Calculated properties

Compound  Case  Functional  Remark  Reaction energy with the products still adsorbed, referenced to the separated reactants [eV]
clean Cu(111) surface  reaction RuO4 → RuO3* + O* at a full inhibitor layer of diethyl sulfide (bound by Et2S → C4H9S* + ½ H2; 2.7 per nm²), 1.48 nm² cell  optB88-vdW//r²SCAN+rVV10  not checked against measurements; the inhibitors move aside, over an unknown barrier  -2.15